First-principles data

monoclinic HfTaNbN3 (space group Cm) was studied in DFT-PBE, where its lattice constant a equals 12.27 angstrom, its b-axis length equals 3.029 angstrom, its lattice constant c equals 7.644 angstrom, its ρ_calc equals 12.40 g cm⁻³, its mean distance to the closest neighbouring atom equals 2.207 angstrom and its conventional unit cell angle β equals 111.3 deg.
The O_N defect in hexagonal Zr2AlN (space group P63/mmc) (O doping level: 12.5%) was studied in DFT-PBE, where its lattice constant a equals 3.250 angstrom, its lattice constant c equals 14.40 angstrom, its average distance from the dopant site to its 6 nearest neighbors equals 2.302 angstrom and its relative change in volume per atom equals -0.152 %.